First-principles data

Formula & Symmetry & System & Method & Phonon frequency below which 50% of the heat is carried [cm^-1] & Phonon frequency below which 90% of the heat is carried [cm^-1] \\
\hline
Ag1 Au1 Ba1 Ge1 S4 & C2 & T/K = 300 & r2SCAN+rVV10 & 25 & 74 \\
mercury(II) orthoborate & R-3c & T/K = 300 & r2SCAN+rVV10 & 34 & 178 \\
Be1 Hg1 Te2 & Cm & T/K = 300 & r2SCAN+rVV10 & 24 & 83 \\
ZnPdO3 & R-3 & at 600 K & r2SCAN & 66 & 184 \\